one Ga atom on free-standing monolayer 1H-WSe2 with O in place of one Se of the upper face (at the transition state for passing through) was studied in r2SCAN+rVV10, where its atom height above the monolayer mid-plane equals 1.28 Å, its Bader charge on the Ga atom equals 0.67 e, its Hirshfeld magnetic moment of Ga equals 0.01 Bohr magnetons, its N↑ − N↓ equals 1 Bohr magnetons, its shortest Ga-Se distance equals 2.24 Å and its shortest Ga-W distance equals 2.38 Å.